DFT results

According to SevenNet-l3i5 (machine-learned potential), RhFe2Zr3 (P4/mmm) has an atomic volume of 16.6 Å³ per atom. At the DFT (LDA) level, Cu2ScY (P4/mmm) shows a density of states within about 0.2 eV of the Fermi energy of 0.655 states/eV per atom and an average electron speed at the Fermi level of 4.310 10⁵ m/s. At the SCAN+rVV10 level, ZnMn4Ta (F-43m) (remark: doubtful) shows a largest local spin magnetic moment μ_spin of 0.915 μB. According to DFT-PBEsol, InMgCa3 (Cmcm) has a density of states within about 0.2 eV of the Fermi energy of 0.572 states/eV per atom, a modulus of rigidity (Hill average) of 18.35 GPa, a VRH-averaged elastic modulus E of 45.14 GPa, a Voigt-Reuss-Hill Poisson ratio ν_VRH of 0.230, a polycrystalline longitudinal sound velocity of 4.317 km s⁻¹ and a polycrystalline shear wave velocity of 2.556 km s⁻¹. At the DFT-HSE06 level, the (100) surface of Na2FrP (Pmmn) (d_slab = 7.4 Å) shows an E_vac − E_CBM of 2.60 eV. At the DFT-r2SCAN level, gallium incorporated on the aluminum sublattice (Ga_{Al}) (next to 3 Ag and 9 Al) in AlAg (R-3m) (site fraction 1/16) shows a density of states within about 0.4 eV of the Fermi energy of 0.257 states/eV per atom. At the r²SCAN+rVV10 level, the (100) surface of HfCoSi (I4/mmm) (7.4 Å film) shows a workfunction of 4.31 eV. At the PET-OMat-S (machine-learned potential) level, a neutral indium antisite on the barium site (In_{Ba}) in In6Ag3Ba2 (P31m) (33-atom simulation cell, with respect to the elemental phases) shows a formation enthalpy of 1.83 eV. At the MACE-MPA-0 (machine-learned potential) level, Ir3Cr (Pm-3m) shows a modulus of rigidity (Hill average) of 231.0 GPa, a VRH-averaged elastic modulus E of 566.0 GPa, a single-crystal elastic constant C11 of 602.5 GPa, a single-crystal elastic constant C12 of 213.8 GPa, a single-crystal elastic constant C44 of 259.2 GPa and a Voigt-Reuss-Hill Poisson ratio ν_VRH of 0.225. At the DFT-r2SCAN level, Zr2HfMg3N6 (C2/m) shows a formation energy from the elements of -1.69 eV atom⁻¹. According to DFT-PBEsol, the (100) surface of WRhNi6 (I4/mmm) (7.3 Å film) has a net magnetization of 0.03 μB/atom. According to DFT (LDA), the (110) surface of silver metaborate (AgBO2) (I-42d) (d_slab = 11.5 Å) (remark: doubtful: it includes the strain energy of another functional's geometry) has a surface formation energy of 0.78 J/m². According to DFT-HSE06, the (001) surface of Sc2O (I41/amd) (12.0 Å film) (remark: doubtful: it includes the strain energy of another functional's geometry) has a surface formation energy of 1.15 J/m². At the vdW-DF3-opt1 level, a (100) film of Pb4CdTe5 (about 8 Å thick ({322} on the underlying cubic axes), with S for the outermost Te) shows an E_vac − E_CBM of 4.25 eV. At the SOGGA level, Au substituting for Cu in Sr2Cu2Zn (C2/m) (1 in 14) shows a density of states within about 0.4 eV of the Fermi energy of 0.541 states/eV per atom. According to TM, the (001) surface of Pd2AsSe (P2_1/c) (d_slab = 11.4 Å) has a workfunction of 4.95 eV. According to DFT-HSE06, the (010) surface of LaSeO3F (P21/m) (11.1 Å film) (remark: doubtful: the cells may differ in a second way, such as a distortion that only some of them made, so their differences needn't come from the stated change) has an IP of 7.25 eV. At the r²SCAN+D3(BJ) level, a freestanding sheet of LaHCl2 (R3m) (3 monolayers) shows a cleaving energy of 0.22 J/m². According to GFN1-xTB (tight binding), W2TiMoSe8 (Cm) has a density of states within about 0.4 eV of the Fermi energy of 0.434 states/eV per atom. At the DFT-r2SCAN level, a neutral antimony antisite on the gallium site (Sb_{Ga}) (3-fold site) in Ga2B5P6Sb (R3m) (42-atom host supercell) shows an average displacement of first-nearest-neighbor atoms away from the defect site of 0.123 angstrom and a maximum host-atom displacement of 0.515 angstrom. According to rVV10, Rh3CoTe4Br4 (R3m) has a single-crystal elastic constant C33 of 39.23 GPa, a single-crystal elastic constant C44 of 7.86 GPa, a highest phonon frequency at q = 0 for the cell used in the calculation of 239.5 cm^-1, a formation energy referenced to the R3m phases of CoTeBr and RhTeBr of 4.332 meV atom⁻¹ and a Voigt-Reuss-Hill Poisson ratio ν_VRH of 0.309. According to DFT-PBEsol, the (010) surface of ZrNa2Se3 (C2/m) (d_slab = 17.9 Å) has an E_vac − E_CBM of 4.66 eV. At the DFT-HSE06 level, the (110) surface of LaUAs2 (P4/mmm) (5.9 Å film) shows a net magnetization of 0.74 μB/atom. According to DFT-HSE06, the (10-10) surface of InTi5 (P-62m) (d_slab = 17.5 Å) has a density of states within about 0.2 eV of the Fermi energy of 0.655 states/eV per atom. According to DFT-HSE06, the (001) surface of Ni6PdCo2 (C2/m) (d_slab = 21.3 Å) has a theoretical energy band gap of 0.00 eV. According to r²SCAN+D3(BJ), a neutral copper antisite on the lanthanum site (Cu_{La}) in CuLaSrTe3 (P-1) (36-atom simulation cell, with respect to the elemental phases) (remark: doubtful: it includes the strain energy of another functional's geometry) has a formation enthalpy of 6.15 eV. According to HSEsol, the (110) surface of Ni5Ge (Cmme) (d_slab = 8.1 Å) has a net magnetization of 0.59 μB/atom. According to DFT-r2SCAN, germanium incorporated on the aluminum sublattice (Ge_{Al}) in Al2Ag3Au8 (Cmmm) (site fraction 1/4) has an a-axis lattice constant of 7.677 angstrom, a lattice parameter b of 15.14 angstrom, a lattice parameter c of 4.171 angstrom, a ⟨d_NN⟩ (dopant site, 8-fold coordination) of 2.641 angstrom and a relative change in volume per atom of 1.373 %. At the PET-OMAD-S (machine-learned potential) level, Al2In5P5Sb2 (R3m) shows a formation energy from the elements of -0.18 eV atom⁻¹. At the DFT-r2SCAN level, the (11-20) surface of HfSrP2 (R3m) (d_slab = 9.6 Å) shows a surface formation energy of 1.05 J/m². According to MEAM (force field), the (100) surface of V3Co7 (C2/m) (12.4 Å film) has a surface formation energy of 2.34 J/m². At the r²SCAN-L level, a neutral He interstitial in RuCoPbO6 (P312) (27-atom cell) shows a density of states within about 0.4 eV of the Fermi energy of 0.425 states/eV per atom, a near-E_F spin polarization of 38.48 %, a cell spin magnetic moment of 3.276 μB and a largest local spin magnetic moment μ_spin of 0.884 μB.